Simulation summary

Task: estimate the BEEF-vdW on rev-vdW-DF2 geometries result for an ordered monolayer of the amine C10H6F17N (R-NH2 → RNH2*, R = 1H,1H,2H,2H-perfluorodecyl) on bare tetragonal SrTiO3(001), SrO-ended (remark: this kind of calculation missed its lab check).
Answer: most stable coverage by energy per molecule (among 1.65, 2.2 and 3.3) 1.65 molecules/nm²

Task: estimate the BEEF-vdW on rev-vdW-DF2 geometries result for an ordered monolayer of the silanetriol C18H40O3Si (O-H* + R-Si(OH)3 → O-Si(OH)2R* + H2O, R = octadecyl) on Si(111), with one OH on each top Si atom (remark: this kind of calculation missed its lab check; the silanes aren't cross-linked).
Answer: optimal packing density in terms of energy per molecule, comparing 3.13 and 3.91 3.13 molecules/nm²